{"formula": "Au2ScInS4", "sg": "P222_1, #17", "xc": "optPBE-vdW", "remark": "doubtful", "directionally averaged hole effective mass (harmonic mean) [m0]": 0.760}